V₇NaO₈ (Fmm2); DFT-r2SCAN; net spin moment: 0.00 μB per atom
Li2TeO4 (Imma); DFT-PBE; net spin moment: 0.00 μB per atom
dilithium tetrafluoroberyllate (Fd3̄m); DFT-HSE06; net spin moment: 0.00 μB per atom
Ba4NBr4F (I222); r²SCAN+rVV10; net spin moment: 0.00 μB per atom
Pt₃SbSe₅ (R3); DFT-r2SCAN; net spin moment: 0.00 μB per atom
CrCu₂F₉ (C2/c); r²SCAN+U; net spin moment: 0.00 μB per atom
Mn₃CdO₆ (R3); r²SCAN+U (remark: the magnetic order is undecided); net spin moment: 1.10 μB per atom
TaW3 (P4/mmm); DFT-PBE; net spin moment: 0.00 μB per atom
Cs3CrF5 (P4/mbm); r²SCAN+U (remark: the magnetic order is undecided); net spin moment: 0.44 μB per atom
CrCu₂O₅ (C2/c); DFT-r2SCAN; net spin moment: 0.00 μB per atom
lutetium hafnate (Ama2); DFT-HSE06; net spin moment: 0.00 μB per atom
Fe4O5 (I4/m); r²SCAN+U; net spin moment: 0.00 μB per atom